Calculated properties

step from cyclo[C(CH3)CCCHCH(O)]* and O* (initial state) to cyclo[C(CH2)CCCHCH(O)]* and OH* (final state) on the Ir(100) facet
functional: harmonic transition-state theory on optB88-vdW//rev-vdW-DF2
remark: the same calculation in rev-vdW-DF2 missed its lab check on barriers
log10 of the site-normalized forward rate constant in s⁻¹ at unit coverages, 200 °C: 2.8
log10 of the site-normalized forward rate constant in s⁻¹ at unit coverages, 300 °C: 4.6
log10 of the site-normalized forward rate constant in s⁻¹ at unit coverages, 400 °C: 5.8
300 °C reverse rate constant per site at unit coverages, log10(k/s⁻¹): 4.4

the reaction Mo(N(CH3)2)4* → Mo(CH3NCH2)(N(CH3)2)3* + H* on Mo(321) precovered with 10.8 H per nm², 1.67 nm² cell
functional: harmonic transition-state theory on optB88-vdW//rev-vdW-DF2
remark: the same calculation in rev-vdW-DF2 missed its lab check on clean surfaces' barriers; the barrier may be too low, as DFT didn't follow the whole path; may be too fast, as any rise to the separated fragments isn't counted
log10 of the forward rate constant in s⁻¹ at 200 °C: 7.7
log10 of the forward rate constant in s⁻¹ at 300 °C: 8.5
log10 of the forward rate constant in s⁻¹ at 400 °C: 9.1
log10 of the probability of reaction per impinging gas molecule at 300 °C, provided the layer does not block it: 0.0

the reaction Ru(acac)2(CO)2* → Ru(CH3C(O)CHC(CH2)O)(acac)(CO)2* + H* on Ru(10-11), acac: acetylacetonate
functional: harmonic transition-state theory on RPBE//rev-vdW-DF2
remark: close to its periodic image, so may depend on the cell's size
log10 of the forward rate constant in s⁻¹ at 200 °C: 11.6
log10 of the forward rate constant in s⁻¹ at 300 °C: 11.8
log10 of the forward rate constant in s⁻¹ at 400 °C: 11.9
300 °C reverse rate constant per site at unit coverages, log10(k/s⁻¹): -1.8
log₁₀ of the surface reaction probability per collision from the gas phase at 300 °C: -7.3

the reaction Rh(EtCp)(cod)* → Rh(cyclo[C(CHCH3)CHCHCHCH])(cod)* + H* on Rh(211) precovered with 7.3 CO per nm², 1.78 nm² cell, cod: 1,5-cyclooctadiene
functional: harmonic transition-state theory on RPBE//rev-vdW-DF2
remark: the barrier may be too high, as the path starts above the reactants' lowest state; may be too fast, as any rise to the separated fragments isn't counted; the reactant is unbound in this method, so this means little
log10 of the forward rate constant in s⁻¹ at 200 °C: -10.1
log10 of the forward rate constant in s⁻¹ at 300 °C: -6.2
log10 of the forward rate constant in s⁻¹ at 400 °C: -3.5